Simulation summary

| formula | symmetry | system | theory | remark | surface energy σ [J m-2] |
|---|---|---|---|---|---|
| rhombohedral cobalt nickel silicide (CoNiSi<sub>4</sub>) | R-3m, rhombohedral | (11-20)-oriented surface, thickness t = 3.8 Å | PBE | doubtful: it includes the strain energy of another functional's geometry | 1.53 |
| cubic Rb-Au compound RbAu | Pm-3m, cubic | (110)-oriented surface, thickness t = 11.9 Å | MACE-MPA-0 (machine-learned potential) | - | 0.17 |
| rhombohedral ordered AlP<sub>0.5</sub>As<sub>0.5</sub> | R3m, rhombohedral | (11-20)-oriented surface, thickness t = 6.0 Å | LDA | doubtful: it includes the strain energy of another functional's geometry | 1.02 |
| monoclinic Ni-In-Bi compound Ni<sub>3</sub>In<sub>2</sub>Bi<sub>2</sub> | C2/m, monoclinic | (110)-oriented surface, thickness t = 11.9 Å | PBEsol | doubtful: it includes the strain energy of another functional's geometry | 1.20 |
| γ-FeSi<sub>2</sub> | - | (111)-oriented surface, thickness t = 9.3 Å | RPBE | doubtful: it includes the strain energy of another functional's geometry | 1.24 |
| FeB-type HfSi | - | (100)-oriented surface, thickness t = 13.8 Å | PET-MAD-S 1.6 (machine-learned potential) | - | 2.75 |
| Cd5S3Se2 | R3m | (11-20) surface, 6.4 Å film | revPBE+D3 | doubtful: it includes the strain energy of another functional's geometry | 0.56 |
| monoclinic Ni-Cu compound NiCu<sub>3</sub> | C2/m, monoclinic | (010)-oriented surface, thickness t = 5.0 Å | PBEsol | - | 2.12 |